Simulation summary

* barium palladium gold silicide (Ba$_{2}$PdAu$_{6}$Si) in R$\bar{3}$m, no. 166: SevenNet-l3i5 (machine-learned potential) formation energy per atom -0.55 eV atom⁻¹
* post-perovskite CaO$_{3}$Sn: MACE-MPA-0 (machine-learned potential) formation energy per atom -2.38 eV atom⁻¹
* copper bismuth fluoride (Cu$_{2}$BiF$_{8}$) in C2/m, no. 12: r²SCAN+D3(BJ) (remark: doubtful: it includes the strain energy of another functional's geometry) formation energy per atom -1.98 eV atom⁻¹
* PtS$_{3}$Se$_{3}$Sn$_{2}$ in P3m1, no. 156: r²SCAN+rVV10 (remark: doubtful: it includes the strain energy of another functional's geometry) formation energy per atom -0.48 eV atom⁻¹
* AlIn$_{4}$Mg$_{2}$Sn$_{4}$Zn in I222, no. 23: r²SCAN+rVV10 formation energy per atom 0.01 eV atom⁻¹
* TiSnSb in Fddd: r²SCAN+D3(BJ)-ATM formation energy per atom -0.37 eV atom⁻¹
* W$_{2}$Mo$_{4}$RuIr intermetallic in Pmmm, no. 47: DFT (LDA) formation energy per atom -0.01 eV atom⁻¹
* NbS$_{2}$Te$_{2}$W in Cm, no. 8, 2D slab, 1 ML: r²SCAN+D3(BJ)-ATM formation energy per atom -0.64 eV atom⁻¹